{"formula": "KPbCrF6", "sg": "F-43m", "xc": "r2SCAN+U", "remark": "the magnetic order is undecided", "largest site-resolved magnetic moment [Bohr magnetons]": 2.37, "magnetization [T]": 0.28, "FM stabilisation energy against the most favourable competing order [meV per magnetic atom]": -0.3}
{"formula": "MgMo2O7", "sg": "R-3m", "xc": "DFT (r2SCAN)", "calculated density [g/cm3]": 2.61, "E_hull (compound itself excluded from the hull) [meV/atom]": 21, "cohesive energy of the solid [eV/atom]": 5.59}
{"formula": "LaGdO3", "sg": "R3c", "xc": "DFT (r2SCAN)", "enthalpy of formation [eV/atom]": -3.66}
{"formula": "palmierite-type Ba3Nb2O8", "sg": "R-3m", "xc": "r2SCANh", "theoretical VBM–CBM gap [eV]": 6.08}
{"formula": "Hg2OI", "sg": "P2/m", "xc": "DD-r2SCANH with spin-orbit coupling", "theoretical VBM–CBM gap [eV]": 2.65}
{"formula": "RbGeH3", "sg": "P21/m", "xc": "DFT (r2SCAN)", "enthalpy of formation [eV/atom]": -0.19}
{"formula": "Li5CuS3", "sg": "Pm", "xc": "hybrid DFT (HSE06)", "theoretical VBM–CBM gap [eV]": 2.76}
{"formula": "scheelite-type LiLuF4", "xc": "DFT-PBEsol", "theoretical VBM–CBM gap [eV]": 7.29, "observed": "band gap = 11.0 eV (scheelite)"}